Calculated properties

Q: What does DFT-PBEsol give for CaCd₂TeO₆ in R3?
A: The ρ_calc is 6.164 g/cm³, the mean nearest-neighbour distance is 2.035 angstrom, the lattice constant a is 5.597 angstrom, the cell length c is 14.55 angstrom and the mean separation ⟨d⟩ between cadmium and its 3 closest neighbors is 2.220 angstrom.